DFT results

At the SevenNet-l3i5 (machine-learned potential) level, TiSnSe4 in I-4 (1 + 1 superlattice) shows a volume of 32.9 Å³/atom. According to DFT-PBE, YScIn2N4 in Cm has a volume of 13.1 Å³/atom.